When the sulfur-oxygen pair (S_Si–O_i) in diamond cubic elemental silicon (q = +2, point group Cs) is calculated with RPBE at r2SCAN's lattice, the ⟨d(O–Si)⟩ (defect O, 2 neighbors, 64-site cell, 1 k-point) is 1.634 angstrom.